Computed values

When ZnGaAlSiN4 (space group I-4) (temperature: 600, bands: hse06, doping: 21) is calculated with r2SCAN's bands fitted to HSE06's (with spin-orbit coupling), the band gap (+) or band overlap (−) of the band structure used, in HSE06 with SOC is 4.21 eV. We ran r2SCAN's bands fitted to HSE06's (with spin-orbit coupling) on hexagonal WSi2 (space group P6222) and found that its band gap (+) or band overlap (−) of the band structure used, in HSE06 with SOC is 0.41 eV. When GeTe2 (space group I-42d) is calculated with r2SCAN's bands fitted to HSE06's (with spin-orbit coupling), the band gap (+) or band overlap (−) of the band structure used, in HSE06 with SOC is 0.61 eV. We ran r2SCAN's bands fitted to HSE06's (with spin-orbit coupling) on NiHf2S4 (space group Fd-3m) and found that its band gap (+) or band overlap (−) of the band structure used, in HSE06 with SOC is 0.03 eV. We ran r2SCAN's bands fitted to HSE06's (with spin-orbit coupling) on Sn3Ge (space group Pmn21) (temperature: 300, bands: hse06, doping: 20) and found that its band gap (+) or band overlap (−) of the band structure used, in HSE06 with SOC is 0.06 eV. We ran r2SCAN's bands fitted to HSE06's (with spin-orbit coupling) on O3-NaRhO2 (temperature: 600, bands: hse06, doping: 21) and found that its band gap (+) or band overlap (−) of the band structure used, in HSE06 with SOC is 3.22 eV. When Sc2WB6 (space group P6/mmm) is calculated with r2SCAN's bands fitted to HSE06's (with spin-orbit coupling), the band gap (+) or band overlap (−) of the band structure used, in HSE06 with SOC is -1.13 eV. We ran r2SCAN's bands fitted to HSE06's (with spin-orbit coupling) on Zn2TiGeN4 (space group I-4) (temperature: 600, bands: hse06, doping: 21) and found that its band gap (+) or band overlap (−) of the band structure used, in HSE06 with SOC is 3.99 eV. When SrCdO2 (space group Pmmn) is calculated with r2SCAN's bands fitted to HSE06's (with spin-orbit coupling), the band gap (+) or band overlap (−) of the band structure used, in HSE06 with SOC is 2.90 eV. When Cu3HgZn2GaSiTe8 (space group P-4) (temperature: 600, bands: hse06, doping: 19) is calculated with r2SCAN's bands fitted to HSE06's (with spin-orbit coupling), the band gap (+) or band overlap (−) of the band structure used, in HSE06 with SOC is 0.76 eV. When CdSb2 (space group I4122) (temperature: 300, bands: hse06, doping: 19) is calculated with r2SCAN's bands fitted to HSE06's (with spin-orbit coupling), the band gap (+) or band overlap (−) of the band structure used, in HSE06 with SOC is 0.34 eV. When Sr2GeI2 (space group C2/m) (temperature: 600, bands: hse06, doping: 19) is calculated with r2SCAN's bands fitted to HSE06's (with spin-orbit coupling), the band gap (+) or band overlap (−) of the band structure used, in HSE06 with SOC is 0.48 eV. We ran r2SCAN's bands fitted to HSE06's (with spin-orbit coupling) on vacancy-ordered double perovskite cesium tellurium bromide (temperature: 600, bands: hse06, doping: 21) and found that its band gap (+) or band overlap (−) of the band structure used, in HSE06 with SOC is 2.41 eV. When Ca2BiSbO6 (space group P21/c) (temperature: 600, bands: hse06, doping: 21) is calculated with r2SCAN's bands fitted to HSE06's (with spin-orbit coupling), the band gap (+) or band overlap (−) of the band structure used, in HSE06 with SOC is 3.12 eV. We ran r2SCAN's bands fitted to HSE06's (with spin-orbit coupling) on C11b molybdenum digermanide and found that its band gap (+) or band overlap (−) of the band structure used, in HSE06 with SOC is -0.77 eV. When realgar (tetraarsenic tetrasulfide) (space group P21/c) is calculated with r2SCAN's bands fitted to HSE06's (with spin-orbit coupling), the band gap (+) or band overlap (−) of the band structure used, in HSE06 with SOC is 2.53 eV.